{"formula": "water-solvated [Co(C6H5O7)(H2O)3] complex", "case": "octahedral, singlet, ligand bound by 1 alcohol O and 2 carboxyl O, protonated at carboxyl O; ligand, in any protonation state: citrate", "xc": "B3LYP-D4/C-PCM with 12 explicit outer waters", "mean bond length from Co to the ligand's alcohol O [Å]": 1.866, "avg. d(Co–O_carboxyl) [Å]": 1.882, "average cobalt–water bond length [Å]": 1.945, "count of donated hydrogen bonds to outer-sphere water": 6, "count of accepted hydrogen bonds from outer-sphere water": 6}
{"formula": "aqueous [Co(C4H3O6)(H2O)3]⁻", "case": "octahedral, quartet, ligand bound by 1 alcohol O, 1 alcohol OH and 1 carboxyl O, protonated at coordinated alcohol O; ligand, in any protonation state: L-tartrate", "xc": "B3LYP-D4/C-PCM with 12 explicit outer waters", "mean bond length from Co to the ligand's alcohol O [Å]": 2.017, "avg. d(Co–O_carboxyl) [Å]": 2.113, "mean bond length from Co to the ligand's alcohol OH [Å]": 2.328, "average cobalt–water bond length [Å]": 2.123, "count of donated hydrogen bonds to outer-sphere water": 4, "count of accepted hydrogen bonds from outer-sphere water": 8}